Calculated properties

When GeSe2O6 [P2_1/c] ((100) biaxial strain, ε = -1%) is calculated with DFT (r2SCAN), the longest O bond length in the first coordination shell is 1.903 Å and the strain perpendicular to the (100) plane is 0.388 %.

We ran r2SCAN+D3(BJ) on ordered TlOCl0.5I0.5 [Pmm2] ((001) biaxial strain, ε = +1.2%) and found that its longest O bond length in the first coordination shell is 2.386 Å and its strain perpendicular to the (001) plane is -1.263 %.

We ran DFT (r2SCAN) on ScVO4 [P2/c] (6 GPa) and found that its longest O bond length in the first coordination shell is 1.855 Å and its relative volume change is -3.483 %.

We ran hybrid DFT (HSE06) on SrGa4O7 [C2/c] (+0.8% uniaxial deformation along [001]) and found that its longest O bond length in the first coordination shell is 1.889 Å and its mean lateral strain ε_lat is -0.218 %.

We ran DFT (r2SCAN) on Ba2Nb2O7 [C2/m] (-3% uniaxial deformation along [010]) and found that its longest O bond length in the first coordination shell is 1.939 Å and its mean lateral strain ε_lat is 1.034 %.

When M-YTaO4 [C2/c] (1.5 GPa) is calculated with hybrid DFT (HSE06), the longest O bond length in the first coordination shell is 1.941 Å and the relative volume change is -0.900 %.

When Na4H2O2BrCl [Pm] (-3% uniaxial deformation along [010]) is calculated with hybrid DFT (HSE06), the longest O bond length in the first coordination shell is 0.962 Å and the mean lateral strain ε_lat is 0.944 %.

When Ba2SrPbPt2O6 [Cm] ((010) biaxial strain, ε = -0.8%) is calculated with hybrid DFT (HSE06), the longest O bond length in the first coordination shell is 2.057 Å and the strain perpendicular to the (010) plane is 0.347 %.

When WAlO4 [Cmmm] (-4.5% uniaxial deformation along [001]) is calculated with DFT (r2SCAN), the longest O bond length in the first coordination shell is 1.988 Å and the mean lateral strain ε_lat is 1.179 %.

When orthorhombic tridymite (SiO2) [C222_1] ((001) biaxial strain, ε = +0.5%) is calculated with hybrid DFT (HSE06), the longest O bond length in the first coordination shell is 1.610 Å.